Ru₂MgTlO₈ (space group #12) by r2SCAN => states at the Fermi level 0.30 per eV per atom
SrNiSn2 (space group R-3m) by r2SCAN => states at the Fermi level 0.35 per eV per atom
Y3ScAl8 (space group R3m) by r2SCAN => states at the Fermi level 0.57 per eV per atom
NiHfY (space group #129) by r2SCAN => states at the Fermi level 0.97 per eV per atom